First-principles data

* Zn3S2Se (I-4m2), In replacing Zn (next to 4 S), 1/15 substitution: LDA (remark: doubtful) total spin magnetic moment of the cell 0.003 μB, largest single-site spin moment (m_max) 0.000 μB
* zinc-blende ZnS, Mn replacing Zn, 1/16 substitution: PBEsol+SOC total spin magnetic moment of the cell 5 μB, largest single-site spin moment (m_max) 4.219 μB, largest magnitude of the atomic orbital moment μL 0.003 μB